DFT results

Calculations on orthorhombic Al$_5$Au$_5$Ba$_2$ (space group Amm2) with r²SCAN yield a bulk modulus K of 81 GPa.
Calculations on Nowotny phase NNb$_5$Si$_3$ with r²SCAN yield a bulk modulus K of 217 GPa.
Calculations on La2RhPd3Ge4 (space group P-4m2) with r²SCAN yield a bulk modulus K of 121 GPa.
With r²SCAN+rVV10, we obtain for monoclinic C$_{12}$H$_7$N$_2$O$_7$Pr (space group Cc) a bulk modulus K of 36 GPa.
Calculations on Ba3Ag2In4 (space group C2/m) with r²SCAN yield a bulk modulus K of 32 GPa.
Calculations on orthorhombic Au$_4$Si (space group C222$_1$) with r²SCAN yield a bulk modulus K of 121 GPa.
Calculations on cubic AlCoCr$_4$S$_8$ (space group F-43m) with r²SCAN yield a bulk modulus K of 97 GPa.
With r²SCAN+rVV10, we obtain for C24H27N3O8SZn (space group P1) a bulk modulus K of 19 GPa.
With r²SCAN, we obtain for BaSrNi4Ge2 (space group P-6m2) a bulk modulus K of 78 GPa.
Calculations on orthorhombic BrEu$_3$O$_4$ (space group Cmcm) with r²SCAN yield a bulk modulus K of 98 GPa.
With r²SCAN, we obtain for cubic AuLa$_4$Pd$_{12}$ (space group Im-3m) a bulk modulus K of 122 GPa.
With r²SCAN, we obtain for orthorhombic Ag$_2$InLa$_2$ (space group Cmmm) a bulk modulus K of 54 GPa.